Calculated properties

At the PET-OMat-S (machine-learned potential) level, ZrIrCuAl in F-43m shows a shear modulus (Hill average) of 25.26 GPa, a Young's modulus (Hill average) of 71.97 GPa, an elastic constant C11 of 178.2 GPa, an elastic constant C12 of 149.7 GPa, an elastic constant C44 of 37.01 GPa and a Poisson's ratio (Hill average) of 0.425. At the SevenNet-l3i5 (machine-learned potential) level, ordered Ta0.5Nb0.5N in P-3m1 shows a shear modulus (Hill average) of 172.2 GPa, a Young's modulus (Hill average) of 438.4 GPa, an elastic constant C11 of 525.8 GPa, an elastic constant C12 of 247.6 GPa, an elastic constant C13 of 143.7 GPa and an elastic constant C33 of 787.3 GPa. At the PET-OMAD-S (machine-learned potential) level, Ba8Au2P2TeSeS2 in Pm shows a shear modulus (Hill average) of 18.21 GPa, a Young's modulus (Hill average) of 46.45 GPa, a highest zone-centre vibration of the computed cell of 215.4 cm⁻¹, an energy of mixing from Ba4AuPSeS and Ba4AuPTeS in the Pm structure of -8.662 meV/atom, a Poisson's ratio (Hill average) of 0.276 and a longitudinal speed of sound in a polycrystal of 3.304 km/s. According to PET-OMat-S (machine-learned potential), ordered CoSi0.5Ge1.5 in Pn-3m has a shear modulus (Hill average) of 46.00 GPa, a Young's modulus (Hill average) of 123.1 GPa, a highest zone-centre vibration of the computed cell of 277.5 cm⁻¹, an energy of mixing from CoSi2 and CoGe2 in the Fm-3m structure of 24.28 meV/atom, a Poisson's ratio (Hill average) of 0.338 and a longitudinal speed of sound in a polycrystal of 5.215 km/s. According to SevenNet-l3i5 (machine-learned potential), MgTi3O6 in R-3 has a shear modulus (Hill average) of 56.78 GPa, a Young's modulus (Hill average) of 147.9 GPa, an elastic constant C11 of 266.1 GPa, an elastic constant C12 of 115.8 GPa, an elastic constant C13 of 68.33 GPa and an elastic constant C33 of 151.3 GPa. At the PET-MAD-S 1.6 (machine-learned potential) level, Y2PdGe in P21/m shows a shear modulus (Hill average) of 39.32 GPa, a Young's modulus (Hill average) of 101.8 GPa, a Poisson's ratio (Hill average) of 0.295, a longitudinal speed of sound in a polycrystal of 4.576 km/s, a transverse speed of sound in a polycrystal of 2.467 km/s and an elastic Debye temperature of 288.6 K. At the PET-OMat-S (machine-learned potential) level, Zr3CN in Imm2 shows a shear modulus (Hill average) of 106.4 GPa, a Young's modulus (Hill average) of 262.5 GPa, an energy of mixing from Zr3N2 and Zr3C2 in the Immm structure of -25.01 meV/atom, a Poisson's ratio (Hill average) of 0.233, a longitudinal speed of sound in a polycrystal of 6.841 km/s and a transverse speed of sound in a polycrystal of 4.036 km/s. According to PET-MAD-S 1.6 (machine-learned potential), LiPoO2Br in P21/m has a shear modulus (Hill average) of 20.74 GPa, a Young's modulus (Hill average) of 53.22 GPa, a Poisson's ratio (Hill average) of 0.283, a longitudinal speed of sound in a polycrystal of 3.432 km/s, a transverse speed of sound in a polycrystal of 1.888 km/s and an elastic Debye temperature of 236.0 K. At the SevenNet-l3i5 (machine-learned potential) level, Cs2MgCrH6 in P-3m1 shows a shear modulus (Hill average) of 8.98 GPa, a Young's modulus (Hill average) of 22.05 GPa, an elastic constant C11 of 22.86 GPa, an elastic constant C12 of 7.92 GPa, an elastic constant C13 of 2.66 GPa and an elastic constant C33 of 54.70 GPa. According to MACE-MPA-0 (machine-learned potential), SrCa3Ag4 in P4/mmm has a shear modulus (Hill average) of 16.29 GPa, a Young's modulus (Hill average) of 41.21 GPa, an elastic constant C11 of 51.84 GPa, an elastic constant C12 of 15.75 GPa, an elastic constant C13 of 19.72 GPa and an elastic constant C33 of 49.20 GPa. According to MACE-MPA-0 (machine-learned potential), Ti2TaMn in P4/mmm has a shear modulus (Hill average) of 34.47 GPa, a Young's modulus (Hill average) of 97.11 GPa, an elastic constant C11 of 264.0 GPa, an elastic constant C12 of 120.8 GPa, an elastic constant C13 of 147.1 GPa and an elastic constant C33 of 231.5 GPa. At the PET-OMAD-S (machine-learned potential) level, ordered Mg1.5Zn0.5Pt3Si in R3m shows a shear modulus (Hill average) of 33.82 GPa, a Young's modulus (Hill average) of 94.88 GPa, a highest zone-centre vibration of the computed cell of 473.2 cm⁻¹ and a Poisson's ratio (Hill average) of 0.403.